Crystal, Space group, Method, Remark, Result
LiCa2AgI6, R3, PBEsol+D3(BJ), doubtful, directional harmonic mean hole mass ⟨1/mh*⟩⁻¹ 1.587 m₀
AlAsGaInP2, C222_1, r2SCAN, -, "directional harmonic mean hole mass ⟨1/mh*⟩⁻¹ 0.262 m₀; largest normal-mode wavenumber at the simulation cell's Brillouin-zone center 425.6 cm⁻¹; energy of mixing ΔE_mix (reference states: In2GaAsP2 and Al2GaAsP2, both in space group I-4m2) -0.187 meV/atom"
CsKS, P42/mmc, GAM, -, directional harmonic mean hole mass ⟨1/mh*⟩⁻¹ 2.320 m₀; Voigt–Reuss–Hill shear modulus 4.67 GPa; E_VRH 12.69 GPa; second-order elastic constant C11 22.53 GPa; second-order elastic constant C12 13.72 GPa
SnSc4Te7, P-3m1, r²SCAN+rVV10, -, directional harmonic mean hole mass ⟨1/mh*⟩⁻¹ 0.523 m₀
AuCsKP, P2_1/m, AK13, doubtful, directional harmonic mean hole mass ⟨1/mh*⟩⁻¹ 2.774 m₀
Al3BInN5, R3m, PBEsol, -, directional harmonic mean hole mass ⟨1/mh*⟩⁻¹ 0.683 m₀
AlKS3, Cmc2_1, LDA, -, directional harmonic mean hole mass ⟨1/mh*⟩⁻¹ 0.259 m₀
LiPtSiY, F-43m, r²SCAN-L, -, directional harmonic mean hole mass ⟨1/mh*⟩⁻¹ 0.255 m₀